Formula	Space group	Theory	Remark	Bulk modulus B [GPa]	experimental value
ZnHg5Se4Te2	P3m1, No. 156	PBEsol	-	48	-
MoGeO2	C2/m	LDA	-	171	-
Ta2IrCo3	R-3m	PBEsol	-	278	-
Y4InZn	P4/mmm	PBEsol	-	54	-
CdNbNi2	P4/mmm, No. 123	BEEF-vdW	-	129	-
diantimony pentasulfide	Fdd2, No. 43	PBEsol	-	6	-
ScIn2S4	Imma, No. 74	PBEsol	-	63	-
SrZn2AlGe	I4mm	PET-OMAD-S (machine-learned potential)	-	58	-
YAuTe2	R-3m, No. 166	HSE06	-	38	-
magnesium germanium nitride	I-42d, No. 122	MACE-MPA-0 (machine-learned potential)	-	146	-
GePb2Te3	P-3m1, No. 164	PBEsol	-	48	-
ZrMoSe2Te2	P2/m	rVV10	-	36	-
Ga7NP3Bi3	R3m, No. 160	PET-OMat-S (machine-learned potential)	-	47	-
rocksalt barium monoxide	-	AFQMC	-	76	bulk modulus = 68.5 GPa
V4Se3S5	Cm	rVV10	-	41	-
CaPbCl4	P4/mmm, No. 123	PBEsol	-	43	-
Pt3IrSi2	P-4m2, No. 115	r2SCAN	-	245	-
Sc2Ni3Rh3B4	Cmmm, No. 65	PBEsol	-	230	-
RbNaZnSe2	I-4m2, No. 119	PBEsol	-	24	-
Nb3W2Mo	Amm2, No. 38	PET-OMat-S (machine-learned potential)	-	225	-
V2Ga	I4/mmm, No. 139	PET-MAD-S 1.6 (machine-learned potential)	-	150	-
BaCaMg	I4mm, No. 107	HSE06	-	16	-
Sn3Ge2Si7	Cm, No. 8	PBEsol	-	70	-
Sr2YLuAg2Se6	Cm, No. 8	PET-MAD-S 1.6 (machine-learned potential)	-	53	-
Sr2ThLi2Se5	C2/m	SevenNet-l3i5 (machine-learned potential)	-	40	-
SnSiSe3	R-3, No. 148	r2SCAN	doubtful: it relaxed to a cell whose proportions differ from the given one's by over 8%	23	-
ScB3N4	P-43m, No. 215	PET-OMAD-S (machine-learned potential)	-	266	-
PbSn2Se3	P-3m1, No. 164	r2SCAN	-	52	-
PbAs2Te4	R-3m, No. 166	optB88-vdW	-	36	-
MoPtAl2	P4/mmm, No. 123	PBEsol	-	194	-
InBNAs	R3m	PBEsol	-	121	-
LiCaScF6	P3, No. 143	r2SCAN	-	96	-